DFT results

Task: estimate the DFT (PBEsol) result for chalcopyrite copper aluminium ditelluride(110) (d_slab = 8.6 Å).
Answer: electron affinity (EA) 4.07 eV

Q: What does PBE+D3(BJ) give for ordered Hg0.5Zn0.5S(11-20) in R3m, no. 160 (d_slab = 6.0 Å)?
A: The electron affinity (EA) is 4.41 eV.

Task: estimate the r2SCAN+D3(BJ) result for a sheet of HfSSe in Cm (1 layer).
Answer: electron affinity (EA) 4.94 eV

Task: estimate the r2SCAN meta-GGA result for anatase hafnium(IV) oxide(001) (d_slab = 10.5 Å).
Answer: electron affinity (EA) 2.00 eV
Experiment gives HfO2 (phase not stated) an electron affinity of 2.7 eV.

Q: What does DFT (PBEsol) give for YSc2InN4(100) in I4/mmm, no. 139 (d_slab = 9.3 Å)?
A: The electron affinity (EA) is 2.82 eV.

Task: estimate the DFT (PBE) result for the (11-20) surface of Al2AsSb in R3m (10.6 Å film).
Answer: electron affinity (EA) 4.41 eV

Task: estimate the DFT (PBE) result for a two-dimensional crystal of Sb2SeTe2 (remark: doubtful).
Answer: electron affinity (EA) 4.26 eV

Task: estimate the PBEsol+D3 result for InAl2Sb3(11-20) in P3m1, no. 156 (d_slab = 9.0 Å).
Answer: electron affinity (EA) 3.85 eV

Q: What does DFT (PBEsol) give for YSc4N5(100) in C2/m, no. 12 (d_slab = 9.3 Å)?
A: The electron affinity (EA) is 3.20 eV.

Q: What does DFT (PBE) give for GaAl2P3(11-20) in P3m1, no. 156 (d_slab = 5.8 Å)?
A: The electron affinity (EA) is 5.14 eV.

Task: estimate the DFT-LDA result for A-type yttrium sesquioxide(0001) (d_slab = 5.8 Å).
Answer: electron affinity (EA) 2.87 eV
As measured, Y2O3 (Ia-3) has an electron affinity of 1.84 eV.

Q: What does vdW-DF-cx give for a two-dimensional crystal of ordered WSe0.5Te1.5 in Pm, no. 6 (1-layer-thick film) (remark: doubtful)?
A: The electron affinity (EA) is 4.52 eV.

Q: What does DFT (PBEsol) give for Sc3C2F(11-20) in P-3m1, no. 164 (d_slab = 6.6 Å)?
A: The electron affinity (EA) is 2.54 eV.

Task: estimate the DFT (PBE) result for Rb2KScH6(110) in Fm-3m, no. 225 (d_slab = 9.7 Å).
Answer: electron affinity (EA) 2.04 eV

Q: What does PW91 give for a two-dimensional crystal of InTeI?
A: The electron affinity (EA) is 4.23 eV.

Task: estimate the HSE06@PBE result for the (100) facet of matlockite (PbFCl) (d_slab = 10.2 Å).
Answer: electron affinity (EA) 2.57 eV